Compound; Space group; Case; Method; Remark; Result
Si(100)-(2×1)-H with singly H-terminated dimer atoms; -; "reaction Si-H* + Co(iPr-amd)2 → Si-Co(iPr-amd)* + HiPr-amd (ligand exchange on a hydrogen-ended surface; iPr-amd = N,N'-diisopropylacetamidinato), 1.18 nm² supercell"; RPBE//r2SCAN+rVV10; "not checked against measurements; a structure isn't fully relaxed; crowded by its periodic images"; ETS relative to separated reactants 2.86 eV
V_C near the nitrided SiO2/4H-SiC interface on the polar faces; -; 5.8 Å into the 4H-SiC from interface 2, the C face, (000-1), of 4H-SiC against nitrided SiO2, at a site bonded to 4 Si; HSE06 hybrid DFT; "one site in one model; this method missed its lab check"; "+2/+1 trap level above the valence band edge of 4H-SiC 1.54 eV; energy of the 4H-SiC CBM above the +2/+1 transition level 1.59 eV; ε(+2/+1) − E_VBM, a-SiO2 3.88 eV; separation between the amorphous SiO2 conduction-band edge and the +2/+1 trap level, EC − Et 3.59 eV; +1/0 trap level above the valence band edge of 4H-SiC 1.65 eV; energy of the 4H-SiC CBM above the +1/0 transition level 1.49 eV"
cobalt disilicide; Fm-3m; cleavage fracture on a (111) plane decorated with O_Si substitutional defects, fluorite-type structure, 2.05 O per nm² (1 per 4 primitive surface cells), charge-neutral cell, cleaved between atomic planes 1.53 Å apart, Si-terminated on both sides; r2SCAN meta-GGA; "not checked against measurements; r2SCAN probably overstates the clean faces' magnetism"; "change in rigid work of separation per O atom relative to the pure crystal -1.61 eV; ideal cleavage strength (rigid separation) 25.5 GPa; relative change in peak traction with respect to the pure crystal -17.1 %"
Mn(NH2)(CO)2⁻ + CO⁺ ion-pair channel of gas-phase Mn(NH2)(CO)3 under electron impact; -; -; B2GP-PLYP-D3(BJ)//ωB97X-D3(BJ); "not checked against measurements; the double hybrid and the other functionals disagree; a ground state's spin is unsure"; thermodynamic threshold energy at 0 K 15.19 eV
cubic gallium phosphide; -; Ru-for-Ga substitution (RuGa), net charge +1 e; HSE06 hybrid DFT; from a small supercell, whose images affect the defect strongly; "shortest Ru–P distance around Ru (×4) 2.27 Å; Ru–P stretching force constant for the 4 nearest P neighbors 10.0 eV/Å²"
hafnium nitride; Fm-3m; isolated [100] nanowire with a diameter of 1.02 nm, made, 32-atom Hf16N16 repeat unit; r2SCAN meta-GGA; -; "bond deficit of the ideal cut normalised to the bulk bond count (r_cut = 2.7 Å) 17 %; fraction of undercoordinated atoms in the ideal bulk-cut structure 75 %"
bare cubic zinc-blende ZnS(110); -; etch step HF(g) → F (on 1 Zn) + H (on 1 S), with the surface's Zn-S parted (HF splitting its H-F bond, starting over Zn and S), 1.22 nm² supercell; rev-vdW-DF2//r2SCAN+rVV10; not checked against measurements; "activation energy Ea, referenced to the adsorbed state 0.85 eV; transition state energy with respect to the separated reactants 0.33 eV"
bare NiAl(110) surface; -; ordered monolayer of the phosphonic acid C6H7O3P (R-PO(OH)2 → RPO3H* + ½ H2, R = phenyl), 4.33 molecules/nm², 2 per cell; BEEF-vdW on rev-vdW-DF2 geometries; not checked against measurements; "average reaction energy per adsorbate (uncoated surface and gas as reference, negative = favourable) -2.07 eV; work function Φ of the uncoated substrate 4.89 eV"
the reaction SiFI3* → SiI3* + F* on Si-terminated Mo5Si3(110); -; -; RPBE//rev-vdW-DF2; "the path may rise further; only an estimate, as no saddle converged; further bonds break past the saddle; the reactant is unbound in this method, so this means little"; activation barrier relative to the adsorbed reactant 0.06 eV
β-Si3N4(0001) with 6.0 NH2 and 6.0 NH per nm²; -; band of the Si-N stretch of NH2 bonded to Si (one mode per cell) at the reacting site after the step N-H* + SiMe3Cl → N-SiMe2Cl* + CH4, 1.5 nm² cell; rev-vdW-DF2; "not checked against measurements; the product may have lower forms"; infrared band strength per cell for out-of-plane polarisation 13 km/mol
tellurobismuthite (bismuth telluride); -; Ag-for-Bi substitution (AgBi); HSE06 hybrid DFT; this charge state isn't settled; "r_min(Ag–Te), charge state q = 0 2.86 Å; Ag dopant offset from the lattice site at q = 0 0.46 Å; r_min(Ag–Te), charge state q = -2 2.77 Å; Ag dopant offset from the lattice site at q = -2 0.84 Å"
the reaction Pt(MeCp)(CH3)3(g) + 9 NH3(g) → Pt(s) + 9 HCN(g) + 17 H2(g); -; -; RPBE//rev-vdW-DF2; this method missed its lab check, putting depositions too far uphill; "E_elec(products) − E_elec(reactants) 18.07 eV; ΔG at 200 °C with each gas at 1 bar 4.44 eV; ΔG at 300 °C with each gas at 1 bar 2.39 eV; ΔG at 400 °C with each gas at 1 bar 0.29 eV"
amorphous oxide with a metal composition of In:Ga:Zn = 1:4:1; -; "O atom (bonded to 2 In and 1 Ga; 3.60 Å from the defect) at interstitial H (charge -1; as a hydroxyl; nearest metals Ga at 2.4 Å, Ga at 2.5 Å, In at 2.5 Å, Ga at 3.3 Å and Ga at 3.5 Å)"; r2SCAN meta-GGA; "such values missed their lab check; a learned potential made the glass; the structure isn't a minimum in HSE06; metals trap two of the electrons, and in HSE06 such forms are almost never as stable as charge +1; includes a lasting rearrangement of the glass"; "oxygen-17 quadrupolar coupling C_Q 5.27 MHz; quadrupolar asymmetry 0.62"
Cl replacing N at the (11-21) twin boundary in TaN with the WC structure; -; solute on the most highly compressed N site, 0.66 nm² of boundary per solute atom; r2SCAN meta-GGA; not checked against measurements; segregation energy relative to a substitutional site in bulk TaN (negative = favorable segregation) -0.01 eV
the aqueous oxidation of the Si-C bond of SiF3-CH2SiH3 (a cluster model of SiC or SiCO) by H2SO5; -; 3 further explicit waters, etchant at 1 mol/L, its parts already together, multistep oxidation; B3LYP-D4/C-PCM; "this method missed its lab check; B3LYP-D4 and ωB97M-V disagree, so the saddle may be misplaced"; free energy rise between the two structures that determine the ωB97M-V barrier (25 °C) 116.9 kJ/mol
amorphous oxide with a metal composition of In:Ga:Zn = 3:1:2; -; "In atom (bonded to 6 O; 3.36 Å from the defect) at an O vacancy holding two H (charge 0; as two H on metals; the missing O was bonded to 1 In and 2 Zn; nearest metals Zn at 2.0 Å, In at 2.0 Å, Zn at 2.3 Å, In at 3.2 Å and Ga at 3.5 Å)"; r2SCAN meta-GGA; "not checked against measurements; a learned potential made the glass; with the core hole its sign may differ"; "initial-state In 1s core-level binding energy shift relative to the In average in the defect-free film 0.19 eV; initial-state In 1s core-level shift (CLS) from the same atom's binding energy in the pristine structure -0.03 eV"